DFT results

compound	symmetry	system	functional	remark	result
NaAgO	I4/mmm, #139	-	DFT-r2SCAN	-	average longitudinal optical (LO) phonon energy 46 meV
CaSeO4·2H2O	C2/c, #15	p-type transport	HSE06+SOC	The holes are so heavy that they may hop rather than move in bands, which the calculation assumes	thermopower at 600 K for a doping level of 1e+18 cm⁻³ 878 μV K⁻¹; thermopower at 600 K for a doping level of 1e+19 cm⁻³ 679 μV K⁻¹; thermopower at 600 K for a doping level of 1e+20 cm⁻³ 481 μV K⁻¹; thermopower at 600 K for a doping level of 1e+21 cm⁻³ 283 μV K⁻¹
HfSnO4	I4_1md, #109	-	DFT-r2SCAN	-	high-frequency edge of the phonon DOS 788 cm⁻¹; average phonon frequency 363 cm⁻¹; first-moment Debye temperature 696 K; largest gap in the phonon spectrum 16 cm⁻¹; phonon zero-point energy EZP 67.4 meV per atom; cv at 298 K 0.314 J/g·K
K3B3O4(OH)4·2H2O	Cmc2_1, #36	-	DFT-r2SCAN	signs depend on the cell's orientation	r33 (electronic contribution) -0.50 pm/V; r42 (electronic contribution) 0.30 pm/V; r23 (electronic contribution) 0.29 pm/V; r13 (electronic contribution) 0.04 pm/V; r51 (electronic contribution) 0.04 pm/V